DFT results

wurtzite GaN (space group P63mc), Sn on Ga's site next to interstitial F, charge +1, spin 1/2, about C1 symmetry, nucleus: Ga with 4 N at 1.94 to 1.95 Å, 1.95 Å from the atom with the most spin
functional: HSE06 hybrid DFT
remark: the isotropic part lacks core polarization
⁶⁹Ga isotropic hyperfine coupling: -76.5 MHz
b(⁶⁹Ga) (axial hf term, A∥ = a + 2b): -1.97 MHz

beta-gallium(III) oxide (space group C2/m, monoclinic), Hf_Ga-V_Ga, charge -1, spin 1/2, on the Ga site with 4 O at a mean 1.84 Å and the Ga site with 4 O at a mean 1.84 Å, about Cs symmetry, nucleus: Ga with 4 O at 1.83 to 1.86 Å, 4.28 Å from the atom with the most spin
functional: r2SCAN on HSE06 geometries
remark: this charge is never the stable one; the isotropic part lacks core polarization; in a test radical the isotropic part was over 25% off the all-electron value
⁶⁹Ga isotropic hyperfine coupling: -6.11 MHz
b(⁶⁹Ga) (axial hf term, A∥ = a + 2b): 0.32 MHz